Within DFT-r2SCAN, tetragonal PaCo₂Si₂(105) surface (space group I4/mmm) is found to have a vacuum work function of 3.85 eV.
The (100) surface of PtBi2 (space group I4/mmm) was studied in r²SCAN+rVV10, where its vacuum work function equals 3.93 eV.